Compound & Space group & Method & Plasma energy ħω_p [eV] & rms band velocity at the Fermi level [×10⁵ m/s] & Product of resistivity and mean free path [×10⁻¹⁶ Ω m²] & min. plasma freq. [eV] & Maximum Drude plasma frequency [eV] & Product of bulk resistivity and mean free path (ρ_0λ) along the optimal axis [×10⁻¹⁶ Ω m²] \\
\hline
tetragonal Ni4AuGa3 & P4/mmm, no. 123 & r2SCAN & 5.29 & 5.01 & 9.18 & 5.22 & 5.32 & 8.67 \\
VHSe & P21/m & r2SCAN+rVV10 & 0.95 & 2.13 & 126 & 0.42 & 1.26 & 77.9 \\